First-principles data

## La [I4/mmm], Y substituting for La, 1 in 36
DFT (PBEsol) results
ΔE_sub: 0.05 eV

## GeSiN₂O [P2₁], B substituting for Si (B_Si), 1-in-6 replacement
DFT (PBEsol) results
ΔE_sub: 3.06 eV